We ran optB88-vdW//rev-vdW-DF2 on AlF on Al-terminated NiAl(100) (remark: the same calculation in rev-vdW-DF2 missed its lab check) and found that its adsorption energy (negative if bound) is -2.43 eV and its formation energy (against Al(s), HF(g) and H2(g)) is -2.58 eV.
We ran rev-vdW-DF2 on CH4 adsorbed on Si-terminated NiSi2(111) precovered with 5.2 CH3 per nm² (1.15 nm² cell) (remark: this method missed its lab check on clean surfaces) and found that its adsorption energy (negative if bound) is -0.16 eV and its change in adsorption energy from the clean surface (positive if weaker) is -0.04 eV.
When Ir(100) with adsorbed CH$_3$ is calculated with rev-vdW-DF2 (remark: this method missed its lab check), the adsorption energy (negative if bound) is -2.37 eV and the formation energy (against CH4(g) and H2(g)) is 0.09 eV.
We ran r2SCAN+rVV10//rev-vdW-DF2 on CH$_3$ on CH$_2$CHCH$_2$-precovered (2.9 nm⁻²) Ni-terminated δ-Ni$_2$Si(100), b<a<c (slab cell with a surface area of 1.05 nm²) (remark: the same calculation in rev-vdW-DF2 missed its lab check on clean surfaces) and found that its adsorption energy (negative if bound) is -2.00 eV and its change in adsorption energy from the clean surface (positive if weaker) is 0.15 eV.
We ran r2SCAN+rVV10//rev-vdW-DF2 on RuF5 on C2H5/Ru(0001) at a precoverage of 4.9 C2H5/nm² (1.02 nm² cell) (remark: the same calculation in rev-vdW-DF2 missed its lab check on clean surfaces; the layer rearranges into a higher form than its reference, and a lower one may exist; the layer has a lower arrangement that the search missed; the search may have missed a lower arrangement of the layer) and found that its adsorption energy (negative if bound) is -4.88 eV and its change in adsorption energy from the clean surface (positive if weaker) is 0.04 eV.
We ran optB88-vdW//rev-vdW-DF2 on RhF$_6$ on O-precovered Rh(111) (9.9 O/nm²) (slab cell with a surface area of 1.01 nm²) (remark: the same calculation in rev-vdW-DF2 missed its lab check on clean surfaces; the layer rearranges into a higher form than its reference, and a lower one may exist; the search may have missed a lower arrangement of the layer) and found that its adsorption energy (negative if bound) is -2.65 eV and its change in adsorption energy from the clean surface (positive if weaker) is 1.66 eV.
When atomic N adsorbed on bare anatase TiO2(001) (coverage of 0.78 × 10¹⁴ cm⁻²) is calculated with rev-vdW-DF2//r2SCAN+rVV10 (remark: not checked against measurements; the real surface's reconstruction is left out; the surface is metastable, as it has a lower form; a bond of the surface opens), the adsorption energy (negative if bound) is -3.21 eV and the adsorption energy (against half a free N2 molecule) is 1.95 eV.
When Sn(NMe2)4 adsorbed on GaN(0001), with NH2 on three in four of the top Ga atoms and NH3 on the rest (coverage 0.95 per nm², intact) is calculated with HSE06-D3//r2SCAN+rVV10 (remark: not checked against measurements; the slab has an unscreened polarization field), the adsorption energy (negative if bound) is -0.73 eV.